Simulation summary

According to r2SCAN+rVV10, Fr2KNbTe4 [I-42m, no. 121] has a V_zz(Fr) of -22.6 ×10²¹ V/m², an asymmetry parameter η of the Fr EFG tensor of 0.58, a V_zz(K) of -2.31 ×10²¹ V/m², an asymmetry parameter η of the K EFG tensor of 0.00, a modulus of the potassium nuclear quadrupole coupling e²Qq/h of 3.37 MHz and a highest nuclear quadrupole resonance frequency of potassium of 1.69 MHz.
According to r²SCAN, potassium fluoroselenite [P2_1/m, no. 11] has a V_zz(K) of -1.01 ×10²¹ V/m², an asymmetry parameter η of the K EFG tensor of 0.01, a modulus of the potassium nuclear quadrupole coupling e²Qq/h of 1.48 MHz, a highest nuclear quadrupole resonance frequency of potassium of 0.739 MHz, a V_zz(Se) of -40.2 ×10²¹ V/m² and an asymmetry parameter η of the Se EFG tensor of 0.87.
At the r²SCAN level, Zn2Ga [Pnma] shows a V_zz(Ga) of -10.9 ×10²¹ V/m², an asymmetry parameter η of the Ga EFG tensor of 0.24, a modulus of the gallium nuclear quadrupole coupling e²Qq/h of 45.1 MHz and a highest nuclear quadrupole resonance frequency of gallium of 22.8 MHz.
According to r²SCAN, alpha-anhydrous beryllium sulfate has a V_zz(Be) of -0.028 ×10²¹ V/m², an asymmetry parameter η of the Be EFG tensor of 0.00, a modulus of the beryllium nuclear quadrupole coupling e²Qq/h of 0.036 MHz, a highest nuclear quadrupole resonance frequency of beryllium of 0.018 MHz, a V_zz(S) of -0.72 ×10²¹ V/m² and an asymmetry parameter η of the S EFG tensor of 0.00.
At the r²SCAN level, NbFeGa [Imma, no. 74] shows a V_zz(Nb) of 2.68 ×10²¹ V/m², an asymmetry parameter η of the Nb EFG tensor of 0.71, a modulus of the niobium nuclear quadrupole coupling e²Qq/h of 20.7 MHz, a highest nuclear quadrupole resonance frequency of niobium of 3.31 MHz, a V_zz(Fe) of -2.56 ×10²¹ V/m² and an asymmetry parameter η of the Fe EFG tensor of 0.31.
At the r²SCAN level, TiNb4Tc5 [P4/mmm] shows a V_zz(Ti) of -0.31 ×10²¹ V/m², an asymmetry parameter η of the Ti EFG tensor of 0.00, a modulus of the titanium nuclear quadrupole coupling e²Qq/h of 1.86 MHz and a highest nuclear quadrupole resonance frequency of titanium of 0.399 MHz.
At the r2SCAN+rVV10 level, CsAcSiSe4 [P2_1/m, no. 11] shows a V_zz(Cs) of 5.42 ×10²¹ V/m², an asymmetry parameter η of the Cs EFG tensor of 0.72, a modulus of the cesium nuclear quadrupole coupling e²Qq/h of 0.450 MHz, a highest nuclear quadrupole resonance frequency of cesium of 0.091 MHz, a V_zz(Ac) of -18.2 ×10²¹ V/m² and an asymmetry parameter η of the Ac EFG tensor of 0.68.
At the r2SCAN+U level, Li6CuB4O10 [P1, no. 1] shows a V_zz(Cu) of -11.5 ×10²¹ V/m², an asymmetry parameter η of the Cu EFG tensor of 0.21, a modulus of the copper nuclear quadrupole coupling e²Qq/h of 61.0 MHz and a highest nuclear quadrupole resonance frequency of copper of 30.7 MHz.
At the r2SCAN+rVV10 level, Na6SrCl8 [Fm-3m, no. 225] shows a V_zz(Na) of -0.115 ×10²¹ V/m², an asymmetry parameter η of the Na EFG tensor of 0.90, a modulus of the sodium nuclear quadrupole coupling e²Qq/h of 0.290 MHz, a highest nuclear quadrupole resonance frequency of sodium of 0.164 MHz and a V_zz(Sr) of 0.00 ×10²¹ V/m².
According to r2SCAN+rVV10, K2YPaSe4 [P2/m, no. 10] has a V_zz(Y) of 0.68 ×10²¹ V/m² and an asymmetry parameter η of the Y EFG tensor of 0.09.
According to r²SCAN, Sr3AlN3 [P6_3/m, no. 176] has a V_zz(Sr) of 12.0 ×10²¹ V/m², an asymmetry parameter η of the Sr EFG tensor of 0.08, a modulus of the strontium nuclear quadrupole coupling e²Qq/h of 88.9 MHz, a highest nuclear quadrupole resonance frequency of strontium of 14.8 MHz, a V_zz(Al) of 6.95 ×10²¹ V/m² and an asymmetry parameter η of the Al EFG tensor of 0.00.
At the r2SCAN+rVV10 level, SrLa2P [R3m, no. 160] shows a V_zz(Sr) of -2.53 ×10²¹ V/m², an asymmetry parameter η of the Sr EFG tensor of 0.00, a modulus of the strontium nuclear quadrupole coupling e²Qq/h of 18.7 MHz, a highest nuclear quadrupole resonance frequency of strontium of 3.11 MHz, a V_zz(P) of 0.50 ×10²¹ V/m² and an asymmetry parameter η of the P EFG tensor of 0.00.
According to r2SCAN+rVV10, AgGaSnSe4 [I-4, no. 82] has a V_zz(Sn) of -2.11 ×10²¹ V/m², an asymmetry parameter η of the Sn EFG tensor of 0.00, a V_zz(Se) of -25.5 ×10²¹ V/m² and an asymmetry parameter η of the Se EFG tensor of 0.88.
At the r²SCAN level, Sr2PtGaN [P2_1/m, no. 11] shows a V_zz(Ga) of 15.2 ×10²¹ V/m², an asymmetry parameter η of the Ga EFG tensor of 0.85, a modulus of the gallium nuclear quadrupole coupling e²Qq/h of 62.8 MHz, a highest nuclear quadrupole resonance frequency of gallium of 34.9 MHz, a V_zz(N) of 2.19 ×10²¹ V/m² and an asymmetry parameter η of the N EFG tensor of 0.20.
According to r2SCAN+rVV10, double perovskite cesium sodium lanthanum chloride has a V_zz(Cs) of 0.00 ×10²¹ V/m², a V_zz(Na) of 0.00 ×10²¹ V/m², a V_zz(La) of 0.00 ×10²¹ V/m², a V_zz(Cl) of 1.27 ×10²¹ V/m², an asymmetry parameter η of the Cl EFG tensor of 0.00 and a modulus of the chlorine nuclear quadrupole coupling e²Qq/h of 2.52 MHz.
At the r2SCAN+rVV10 level, HgCdS2 [I-42d, no. 122] shows a V_zz(Cd) of -0.31 ×10²¹ V/m², an asymmetry parameter η of the Cd EFG tensor of 0.00, a V_zz(S) of -2.54 ×10²¹ V/m², an asymmetry parameter η of the S EFG tensor of 0.97, a modulus of the sulfur nuclear quadrupole coupling e²Qq/h of 4.27 MHz and a highest nuclear quadrupole resonance frequency of sulfur of 2.45 MHz.
According to r²SCAN, Ba2Pd4GaAs3 [P-4m2, no. 115] has a V_zz(Ba) of 0.73 ×10²¹ V/m², an asymmetry parameter η of the Ba EFG tensor of 0.64, a modulus of the barium nuclear quadrupole coupling e²Qq/h of 4.19 MHz, a highest nuclear quadrupole resonance frequency of barium of 2.23 MHz, a V_zz(Ga) of -2.69 ×10²¹ V/m² and an asymmetry parameter η of the Ga EFG tensor of 0.00.
According to r²SCAN, LiPb2InO6 [R3, no. 146] has a V_zz(Li) of 0.056 ×10²¹ V/m², an asymmetry parameter η of the Li EFG tensor of 0.00, a modulus of the lithium nuclear quadrupole coupling e²Qq/h of 0.054 MHz, a highest nuclear quadrupole resonance frequency of lithium of 0.027 MHz, a V_zz(In) of 4.78 ×10²¹ V/m² and an asymmetry parameter η of the In EFG tensor of 0.00.
At the r2SCAN+rVV10 level, Mg3InBi [Cmcm, no. 63] shows a V_zz(In) of -4.43 ×10²¹ V/m², an asymmetry parameter η of the In EFG tensor of 0.96, a modulus of the indium nuclear quadrupole coupling e²Qq/h of 82.7 MHz, a highest nuclear quadrupole resonance frequency of indium of 12.7 MHz, a V_zz(Bi) of 27.7 ×10²¹ V/m² and an asymmetry parameter η of the Bi EFG tensor of 0.33.
At the r²SCAN level, Ag4Sn [I4/m, no. 87] shows a V_zz(Ag) of 0.86 ×10²¹ V/m², an asymmetry parameter η of the Ag EFG tensor of 0.51, a V_zz(Sn) of 1.49 ×10²¹ V/m² and an asymmetry parameter η of the Sn EFG tensor of 0.00.
According to r2SCAN+rVV10, Zn2(TeO3)Cl2 [Pccn, no. 56] has a V_zz(Te) of -47.1 ×10²¹ V/m² and an asymmetry parameter η of the Te EFG tensor of 0.11.
At the r²SCAN level, CaPdZnAl [R3m, no. 160] shows a V_zz(Ca) of -3.07 ×10²¹ V/m², an asymmetry parameter η of the Ca EFG tensor of 0.00, a modulus of the calcium nuclear quadrupole coupling e²Qq/h of 3.03 MHz, a highest nuclear quadrupole resonance frequency of calcium of 0.648 MHz, a V_zz(Pd) of 9.02 ×10²¹ V/m² and an asymmetry parameter η of the Pd EFG tensor of 0.00.
At the r2SCAN+U level, Cs3MnF7 [P4/mbm, no. 127] shows a V_zz(Mn) of -0.38 ×10²¹ V/m², an asymmetry parameter η of the Mn EFG tensor of 0.68, a modulus of the manganese nuclear quadrupole coupling e²Qq/h of 3.06 MHz and a highest nuclear quadrupole resonance frequency of manganese of 0.854 MHz.
According to r2SCAN+rVV10, BaSrPb2Br8 [Pmmm] has a V_zz(Ba) of 1.10 ×10²¹ V/m², an asymmetry parameter η of the Ba EFG tensor of 0.86, a modulus of the barium nuclear quadrupole coupling e²Qq/h of 6.30 MHz, a highest nuclear quadrupole resonance frequency of barium of 3.52 MHz, a V_zz(Sr) of 0.89 ×10²¹ V/m² and an asymmetry parameter η of the Sr EFG tensor of 0.39.